Simulation summary

V3Al (space group Pm-3n), molybdenum substitutional on aluminum (Mo_Al), 25% Mo; OFR2; density of states within about 0.4 eV of the Fermi energy 1.175 states/eV per atom; net magnetic moment of the simulation cell (spin only) 0.013 μB; largest atomic spin magnetic moment 0.001 μB
Hf2TiNbSi8 (space group C222), neutral hafnium-on-silicon antisite (Hf_Si) (next to 3 Hf, 1 Nb, 9 Si and 1 Ti), 36-atom cell, from the pure elements; r2SCAN+SOC (remark: doubtful: it includes the strain energy of another functional's geometry); defect formation enthalpy ΔH_f 1.4 eV
B2 TiCo (space group Pm-3m), lutetium substitutional on titanium (Lu_Ti), 1 in 16; N12; density of states within about 0.4 eV of the Fermi energy 1.208 states/eV per atom; spin polarization near E_F 7.94 %; net magnetic moment of the simulation cell (spin only) 10.86 μB; largest atomic spin magnetic moment 0.849 μB
ordered Hf0.5Zr0.5TaTe4 (space group P-3m1); r2SCAN+D3(BJ); lattice parameter a 3.827 Å; c 27.22 Å
Fe2MnSnN (space group P4/mmm); PET-OMat-S (machine-learned potential); G_VRH 55.74 GPa; Young's modulus E in the Hill approximation 135.8 GPa; elastic stiffness constant C11 179.9 GPa; elastic stiffness constant C12 59.12 GPa; elastic stiffness constant C13 31.37 GPa; elastic stiffness constant C33 133.2 GPa
(100)-oriented SrRuIrGa2 surface (space group I-4m2), 10.6 Å film; MS1 (remark: doubtful: it includes the strain energy of another functional's geometry); surface energy per unit area 1.5 J/m²
Pt7Cu5 (space group Pmm2); MS-PBEl; density of states within about 0.4 eV of the Fermi energy 0.749 states/eV per atom
LaIr2Ge2 (space group P4/nmm), neutral Ge vacancy (5-fold site), 30-atom cell; HSE06; density of states within about 0.4 eV of the Fermi energy 0.417 states/eV per atom
CrMnRh4Al2 (space group P4/mmm), tungsten substitutional on chromium (W_Cr), 1 in 4; r2SCAN; lattice parameter a 4.259 Å; c 6.035 Å; avg. dopant–NN distance (8 neighbors) 2.576 Å; lattice volume change on a per-atom basis 1.358 %
(100)-oriented BaPdP surface (space group I41md), 4.4 Å film; r2SCAN+SOC; surface energy per unit area 0.7 J/m²
Bi2PoSe2 (space group R3m), sheet, 3 layers; r2SCAN+D3(BJ); cleavage energy 0.5 J/m²
Ti3V2C5 (space group C2/m), neutral vanadium monovacancy (v_V), 30-atom cell; HSE06; density of states within about 0.4 eV of the Fermi energy 0.221 states/eV per atom
Hf2CoAu (space group P21/m); PBEsol (remark: without LO-TO splitting); highest Γ-point phonon frequency 198 cm⁻¹
BaSr2Cu3As3 (space group R32); PET-MAD-S 1.6 (machine-learned potential); incompressibility 57 GPa
(100)-oriented LaPdZn2Si surface (space group Imm2), 8.5 Å film; r2SCAN; avg. NN distance r_NN 2.561 Å; distance between the top and bottom atomic planes of the slab 6.521 Å; shortest interatomic distance d_min 2.348 Å
(001)-oriented BaPdIn surface (space group C2/m), 17.1 Å film; HSE06; calculated electronic band gap 0.0 eV